First-principles data

HSEsol gives the Mn2ZrWO8 (010) surface (space group Cmmm) (10.5 Å film) (remark: not the ground state) a net magnetic moment μ of 0.67 Bohr magnetons per atom.